DFT results

| compound | space group | case | functional | volume [Å3/atom] |
|---|---|---|---|---|
| Sr2HfO4 | Pbam | +1.5% biaxial strain in the (001) plane | r²SCAN | 15.2 |